[LAK with a full core hole on r2SCAN geometries] amorphous indium-zinc oxide (2:1 In:Zn), O atom (neighbours Zn at 1.95 Å (which has 4 O), In at 2.09 Å (6 O), In at 2.11 Å (6 O)), pristine structure from quench run 2, 1 eV line broadening, absolute energy scale set by the measured peak of ZnO (remark: not checked against measurements; a learned potential made the glass): peak cross-section of the O K-edge absorption (1st of 5 peaks) = 0.83 Mb, peak cross-section of the O K-edge absorption (2nd of 5 peaks) = 0.64 Mb, peak cross-section of the O K-edge absorption (3rd of 5 peaks) = 0.67 Mb, peak cross-section of the O K-edge absorption (4th of 5 peaks) = 0.57 Mb, peak cross-section of the O K-edge absorption (5th of 5 peaks) = 0.43 Mb
[harmonic transition-state theory on optB88-vdW//rev-vdW-DF2] SiH2Cl2* dissociation to SiHCl2* + H* on the Ni/Si termination of NiSi(111), Cp-precovered at 1.9 nm⁻², supercell area of 1.54 nm² (remark: the same calculation in rev-vdW-DF2 missed its lab check on clean surfaces' barriers; getting through the layer probably has a higher barrier; no saddle, as the path falls straight to the products): log10 of the backward rate constant in s⁻¹ (300 °C, per site at unit coverages) = -0.5, log10 of the reaction probability per collision from the gas (300 °C, if the layer doesn't block it) = -0.3
[HSE06] zinc-blende CdTe (F-43m), vacancy of Te next to interstitial H, in its lowest form at each charge (remark: the pair may not be bound; not checked against measurements): lowest principal value of the elastic dipole (positive if it expands the crystal) (charge +3, Fermi level at the valence band top) = 14.7 eV, middle principal value of the elastic dipole (positive if it expands the crystal) (charge +3, Fermi level at the valence band top) = 15.9 eV, highest principal value of the elastic dipole (positive if it expands the crystal) (charge +3, Fermi level at the valence band top) = 16.4 eV
[LC-ωPBE-D3(BJ)/SMD//B3LYP-D4] HF attack on a TaO(OH)2-OTaO(OH)2 cluster representing Ta2O5 with Ta–O bond rupture in aqueous medium, no explicit water beyond the model, etchant concentration 1 mol·L⁻¹, initial binding of the new group at the metal (remark: this method missed its lab check; includes the metal's uptake of water; the metal may hold too few waters; forms with a further bridge, which can be much lower, were left out): Gibbs energy of the reactant complex relative to the separated reactants (25 °C) = -8.2 kJ/mol, Gibbs energy of the first transition state relative to the separated reactants (Ta-F forms and H transfer, 25 °C) = -0.2 kJ/mol, Gibbs energy of the intermediate relative to the separated reactants (with the bond whole and a new group other than water on the metal, 25 °C) = -70.0 kJ/mol, Gibbs energy of the second transition state relative to the separated reactants (Ta-O breaks, 25 °C) = 2.3 kJ/mol, Gibbs energy of the product complex relative to the separated reactants (25 °C) = -14.3 kJ/mol
[PBEsol on HSE06 geometries] zinc-blende gallium monoarsenide (F-43m), antisite Ga on the As sublattice neighboring Ga-site B, charge -1, spin 1/2, about Cs symmetry, nucleus: As with 4 Ga at 2.46 Å, 8.01 Å from the atom with the most spin, mean of 2 alike (remark: rough, as it's sensitive to the k-mesh): quadrupole coupling eQVzz/h of ⁷⁵As = -9.48 MHz
[ωB97M-V/SMD//B3LYP-D4] second transition state in the aqueous cleavage of the Si-C bond of Si(OSiH3)2(OH)-CH3 (a cluster model of a low-k organosilicate) by water (helped by ethylenediamine), 3 further explicit waters, etchant at 1 mol/L, associative path; at this point: Si-C breaks and H transfer: Si-C Wiberg bond order (bond to the leaving group) = 0.23, intrinsic atomic orbital charge on the central Si = 1.85 e, intrinsic atomic orbital charge on the leaving C = -1.01 e
[PBEsol] low-cristobalite SiO2(101) (single-silanol coverage: 4.9 nm⁻²), band of the symmetric N-C stretch of CH3 bonded to N (3 modes per cell) at the reacting site after the step O-SiMe3* + Sn(NMe2)4 → O-Sn(NMe2)3* + SiMe3(NMe2) (earlier: SiMe3(NMe2) binds at O-H and loses NMe2 as HNMe2), 1.6 nm² surface cell (remark: not checked against measurements; the product may have lower forms; rough, from few k-points): infrared intensity (per cell, summed over both in-plane directions) = 220 km/mol
[PBEsol (partly with r2SCAN force constants) + T-matrix] rutile SnO2 (P42/mnm), Nb on Sn's site, charge +1 (remark: not checked against measurements; the defect's scattering is probably a little low; a charged defect's resonance can depend on the cell's size; the change in the bonds probably reaches beyond the atoms calculated): lowest resonant phonon-scattering frequency (sharp or broad, from the scattering phase shifts) = 2.3 THz